Calculated properties

Q: What does r2SCAN ΔSCF on r2SCAN+rVV10 geometries give for a surface O atom (bonded to Si, and to Si of the adsorbate; accepting an H bond from O; 0.4 Å below the adsorbate-free surface's top heavy atom) beside the adsorbed product of the step O-H* + SiPh(OMe)3 → O-SiPh(OMe)2* + MeOH on amorphous SiO2 bearing 4.1 OH groups per square nanometer (adsorption density 0.69 nm⁻²) (remark: its lab check passed, but had no case like this; one small patch, and a learned potential made the glass; the surface is metastable, as it has a lower form; the product may have lower forms)?
A: The O 1s XPS peak position on a binding-energy scale zeroed at the adsorbate-free surface's vacuum level and calibrated with one measured line is 538.29 eV, the O 1s CLS relative to the substrate component is 0.08 eV, the initial-state part of BE(O 1s) − BE(substrate O 1s) is 0.21 eV and the O 1s final-state shift vs. the substrate line is -0.13 eV.

Task: estimate the HSE06 ΔSCF on r2SCAN+rVV10 geometries result for a surface O atom (bonded to 2 H and Hf; donating 2 H bonds to O; 1.4 Å below the adsorbate-free surface's top heavy atom) beside intact adsorbed CF3COOH on amorphous HfO2 bearing 6.7 OH groups per square nanometer (adsorption density 0.84 nm⁻²) (remark: its lab check passed, but had no case like this; one small patch, and a learned potential made the glass; at best metastable, as a reacted form is lower; a bond of the surface opens).
Answer: O 1s XPS peak position on a binding-energy scale zeroed at the adsorbate-free surface's vacuum level and calibrated with one measured line 537.51 eV and O 1s CLS relative to the substrate component 3.16 eV

Q: What does PBEsol ΔSCF on r2SCAN+rVV10 geometries give for a surface O atom (bonded to H and 2 Al, and to Hf of the adsorbate; donating an H bond to O; level with the adsorbate-free surface's top heavy atom) beside the adsorbed product of the step O-Hf(NEtMe)3* + H2O → O-Hf(NEtMe)2(OH)* + HNEtMe (earlier: Hf(NEtMe)4 binds at O-H and loses NEtMe as HNEtMe) on hydroxylated α-Al2O3(0001), with 15.3 bridging OH per nm² (coverage 0.73 per nm²) (remark: its lab check passed, but had no case like this; the product may have lower forms)?
A: The O 1s XPS peak position on a binding-energy scale zeroed at the adsorbate-free surface's vacuum level and calibrated with one measured line is 535.95 eV and the O 1s CLS relative to the substrate component is 1.61 eV.

Task: estimate the r2SCAN ΔSCF on r2SCAN+rVV10 geometries result for a surface O atom (bonded to H and 2 Ga; 0.4 Å below the adsorbate-free surface's top heavy atom) beside reacted EtSH (split into C2H5S (on Zn) and H (on O)) on bare amorphous InGaZnO4 (coverage 0.86 per nm²) (remark: its lab check passed, but had no case like this; one small patch, and a learned potential made the glass; other products may be lower).
Answer: O 1s XPS peak position on a binding-energy scale zeroed at the adsorbate-free surface's vacuum level and calibrated with one measured line 539.16 eV, O 1s CLS relative to the substrate component 3.12 eV, initial-state part of BE(O 1s) − BE(substrate O 1s) 2.03 eV and O 1s final-state shift vs. the substrate line 1.09 eV